formula, space group, theory, remark, result
KAg3TeSe, #12, HSE06 hybrid DFT, -, theoretical Eg 0.71 eV
gamma-Y2Si2O7, #14, r2SCAN meta-GGA, without LO-TO splitting, highest optical phonon frequency at Γ 1126 cm^-1